DFT results

| Compound | Symmetry | Case | Functional | Remark | Result |
|---|---|---|---|---|---|
| gas-phase abstraction Pt(MeCp)(CH3)3 + NH2 → Pt(MeCp)(CH2)(CH3)2 + NH3 | - | - | ωB97X-D3(BJ) | - | S(products) − S(reactants) at 298 K and 1 bar 2.7 J/(mol K); ΔZPE_rxn 3.3 kJ mol⁻¹ |
| the third transition state in the aqueous cleavage of the Si-O bond of Si(OH)3-OH by HF | - | 3 further explicit waters, etchant at 1 mol/L, associative path; at this point: Si-O breaks | B3LYP-D4/C-PCM | - | silicon–oxygen separation along the bond to the leaving group 2.289 angstrom; magnitude of the unstable-mode frequency 137 cm^-1 |
| InGaZnO4 in a low-density amorphous state at 5.53 g/cm³ | - | O atom (bonded to 3 In and 1 Ga at 1.78 to 2.43 Å), defect-free, quenched sample 3 | r²SCAN with semicore states | such values missed their lab check; a learned potential made the glass | C_Q (e²qQ/h) of ¹⁷O -3.46 MHz |
| the reaction Ta(cyclo[CCHCHCHCH])(Cp)* → Ta(Cp)* + cyclo[CCHCHCHCH]* on Si-terminated TaSi2(10-12) | - | - | RPBE//rev-vdW-DF2 | this method puts whole depositions too far uphill | energy change of the surface reaction, each species adsorbed on its own -0.66 eV |
| the reaction Cu(cyclo[CCH2CH2CHCHCH2CH2CH])(hfac)* → Cu(hfac)* + cyclo[CCH2CH2CHCHCH2CH2CH]* on Al-terminated θ-CuAl2(001) | - | hfac: hexafluoroacetylacetonate | harmonic transition-state theory on rev-vdW-DF2 | this method missed its lab check on barriers; the saddle has no imaginary mode on a rigid slab | common logarithm of the rate constant of the back reaction in s⁻¹ per site, at 300 °C and unit coverages -1.7 |
| the gas-phase ion-pair formation e⁻ + CoCp(C2H4)2 → CoCp(C2H4)⁻ + C2H4⁺ + e⁻ | - | - | B2GP-PLYP-D3(BJ)//ωB97X-D3(BJ) | not checked against measurements; the double hybrid and the other functionals disagree; spin-contaminated | E_th (thermochemical, 0 K) 11.37 eV |
| one Ne atom on free-standing monolayer 1H-MoS2 with O in place of one S of the upper face | - | at the transition state for passing through | r²SCAN+rVV10 | bonds of the sheet break open; new bonds form within the sheet | highest harmonic wavenumber of the guest with the sheet frozen 408 cm^-1; 2nd highest guest harmonic frequency in the rigid-sheet approximation 215 cm^-1; ν‡ along the reaction coordinate (sheet held fixed) 107 cm^-1 |
| Ir-for-Ta substitution in amorphous Cu50Ta50 | - | mean over sites | DFT (r2SCAN) | a learned potential made the glass | Bader charge of Ir -1.50 e; Bader atomic volume of Ir 20.9 Å³; magnetic moment of Ir 0.0 Bohr magnetons; NN distance around Ir 2.53 angstrom |
| H2* + Cl* → HCl* + H* over Rh(111) at an Cl precoverage of 4.0 per nm² | - | 1.01 nm² cell | RPBE//rev-vdW-DF2 | a stray imaginary mode, so a lower structure may lie near; DFT didn't follow the whole path; the clean surface's value is doubtful; it binds differently on the clean surface; the top lies below the separated reactants or products | change in apparent activation energy relative to the clean surface, both measured from the gas phase -0.35 eV |
| lone iridium adatom at an A step on Ir(111) whose edge has indium in every second site | - | - | transition-state theory on PBEsol with r²SCAN+rVV10's prefactor | the same calculation in r2SCAN+rVV10 missed its lab check on barriers; the adatom is metastable, as it's lower once it enters or rearranges the surface; the added element's arrangement is assumed | k_terrace per path for hopping (T = 25 °C) 28000 s⁻¹; k_terrace per path for hopping (T = 100 °C) 1.1e+06 s⁻¹; k_terrace per path for hopping (T = 250 °C) 7.4e+07 s⁻¹; k_terrace per path for hopping (T = 400 °C) 7.5e+08 s⁻¹ |
| a-SiN:H ([H] = 20 at.%, cell composition Si44N62H26) | - | reaction Si-H + H2 → Si-H + H2 of one molecule with one Si-H bond, at one 1.47 Å bond picked as typical, with the attacked Si bonded to 1 H and 3 N, and the leaving H to 1 Si | transition-state theory on r²SCAN+rVV10 | not checked against measurements; the glass is a bond-switching model; other bonds change too; no tunnelling or back reaction | log10 of the frequency factor in s⁻¹ at 900 °C, zero-point term included 11.2 |
| atomic N on the Si-terminated hexagonal MoSi2(10-11) surface | - | 1.4 N atoms/nm², most stable site | BEEF-vdW on rescaled rev-vdW-DF2 geometries | the same calculation in rev-vdW-DF2 missed its lab check on pure metals | nitrogen adsorption energy ΔE_ads referenced to NH3(g) − 3/2 H2(g) (negative values are exothermic) 0.45 eV |
| Al(NMe2)3 adsorbed on amorphous Al2O3 with 7.2 OH per nm² | - | coverage 0.90 per nm², intact | r²SCAN+rVV10 | one small patch, and a learned potential made the glass; the surface is metastable, as it has a lower form; at best metastable, as a reacted form is lower in r2SCAN+rVV10; a bond of the surface opens | min. d(N–Al), adsorbate N to surface Al 2.01 angstrom; min. d(Al–O), adsorbate Al to surface O 1.87 angstrom; shortest H···N hydrogen-bond distance (surface O-H donor) 2.37 angstrom; largest-magnitude change in Al-N bond length on adsorption (signed) 0.234 angstrom; largest-magnitude change in C-N bond length on adsorption (signed) 0.042 angstrom; largest-magnitude change in C-H bond length on adsorption (signed) -0.010 angstrom |
| CuAu-ordered GaAlAs2 | No. 115 | tungsten on the aluminum site, an ordered alloy | DFT (r2SCAN) | - | QTAIM charge of the W atom with the defect in the +1 charge state 1.00 e; QTAIM charge of the W atom with the defect in the 0 charge state 0.88 e; QTAIM charge of the W atom with the defect in the -1 charge state 0.76 e |
| interstitial O in amorphous In-Ga-Zn oxide (In:Ga:Zn = 2:1:1) | - | at a site where it rests at charge 0 as a peroxide ion, with O bonded to In at 2.25 Å, In at 2.30 Å, In at 2.63 Å, and O bonded to In at 2.18 Å, In at 2.29 Å, In at 2.30 Å | hybrid DFT (HSE06) | a learned potential made the glass; not checked against measurements, and a related check on crystals missed; one site in one model; includes a lasting rearrangement of the glass | (0/2-) CTL above the VBM 1.22 eV |
| Ga DB (As_2O back-bonded) near Al2O3/GaAs(001) with Ga termination | - | 0.5 Å into the GaAs from interface 2, the lower cation-terminated (001) face of GaAs against Al2O3, total charge +1, reaction: Ga-H → bare Ga + H in a nearby bond | HISS | one path at one site in one model; not checked against measurements | E_TS − E_FS 0.16 eV |
| SiO2/strained-Si0.75Ge0.25(110) (in-plane lattice constant of Si) | - | mean line of the regular O atoms inside the amorphous SiO2 in a stack | PBEsol on HSE06 geometries | one small model of the interface | standard deviation of the initial-state O 1s core-level shift across atoms 0.12 eV |
| amorphous SiO2 slab bearing 4.1 OH per square nanometer of surface | - | band of the O-H stretch of weakly hydrogen-bonded OH bonded to Si (one mode per cell), 1.5 nm² cell | HSE06-D3(BJ) | not checked against measurements; one small patch, and a learned potential made the glass | IR intensity per cell with the field normal to the surface 4.9 km/mol |
| H/Si(100)-(2×1) at 1 ML coverage (one H on each dimerized Si) | - | band of the C-H stretch of CH2 bonded to C and N (the lower in wavenumber of 2 such; 2 modes per cell) at the reacting site after the step Si-H* + Hf(NEtMe)4 → Si-Hf(NEtMe)3* + HNEtMe, 1.2 nm² cell | DFT-PBEsol | not checked against measurements; the product may have lower forms; rough, from few k-points | infrared band strength per cell, summed over the two in-plane axes 91 km/mol |
| the gas-phase reaction Cu(Me-amd)2 + H2O → Cu(OH)(Me-amd) + HMe-amd | - | Me-amd: N,N'-dimethylacetamidinato | ωB97M(2)//PBE0-D3(BJ) | not checked against measurements | molar enthalpy of reaction, Δ_rH_m, at 298 K 54.4 kJ mol⁻¹ |
| wurtzite GaN | No. 186 | manganese on the gallium site, neutral, 4 unpaired electrons, 1e20 defects/cm³, averaged over directions | PBEsol (partly with r²SCAN force constants) + T-matrix and Boltzmann transport | the same calculation in r2SCAN missed its lab check; leaves out scattering by the defect's spin or reorientation; from a small supercell, whose images affect the defect strongly; sensitive to a small gap between the defect's levels | loss of lattice thermal conductivity (LTC) at 300 K 41 %; defect-induced thermal resistivity at 300 K 3.1 m K/kW |
| gas-phase ion-pair formation e⁻ + CH2Ph → C7H6⁺ (SMILES [CH]c1ccccc1) + H⁻ + e⁻ | - | parent molecule: benzyl radical | CCSD(T)//ωB97X-D3(BJ) | not checked against measurements | E_th (thermochemical, 0 K) 11.41 eV |
| gaseous HfBr | - | name: hafnium monobromide | ωB97M-V//ωB97X-D3(BJ) | spin-contaminated | energy change of the cation on relaxation from the neutral geometry -0.14 eV |
| the gas-phase dissociation H2SO4⁺ → HOSO3⁺ + H | - | parent molecule: sulfuric acid | ωB97M-V//ωB97X-D3(BJ) | not checked against measurements | dissociation energy at 0 K 5.10 eV |